PET-OMAD-S+D3(BJ) (machine-learned potential) gives WMoS₂Se₂ (space group P6̄m2, #187) (-1.5% biaxial strain in the (0001) plane) a lowest optical phonon at the zone centre (negative if imaginary) of 36.91 cm⁻¹.